- cubic perovskite barium titanium oxide, -3.6% [111] uniaxial strain, lateral dimensions fixed: PBE computed electronic band gap 1.8 eV [experimental value: unstrained BaTiO3 (Pm-3m): band gap = 3.41 eV (thermal gap from high-temperature equilibrium conductivity (above 600 C), conductivity minimum vs PO2)]
- InGa2AlSe6 (R3, #146): r2SCAN (remark: doubtful: so small a gap may close between the k-points) computed electronic band gap 0.1 eV
- Ti3GaN4 (Pm-3m, #221), at the lattice parameters of ScTi3N4: PBEsol computed electronic band gap 0.0 eV
- SnSi2O6 (C222), -0.8% biaxial strain in the (001) plane: HSE06@PBE computed electronic band gap 5.1 eV